r²SCAN run on Si vacancy near the SiO2/4H-SiC(1-100) interface, 4H-SiC region, 2.8 Å from interface no. 1, 4 C in the site's first coordination shell (remark: one site in one model; one charge is only metastable; the same calculation in HSE06 missed its lab check) finished: -3/-4 CTL referenced to the 4H-SiC VBM = 3.13 eV
TASK run on V_O–2H cluster near the Al2O3/4H-SiC(0001) heterointerface, depth 0.8 Å in a-Al2O3 from interface 1, on Si-face 4H-SiC (0001) (remark: one site in one model; a metastable level in HSE06; the passivant doesn't stay bonded at the defect; the same calculation in HSE06 missed its lab check) finished: +4/+3 CTL referenced to the 4H-SiC VBM = 0.39 eV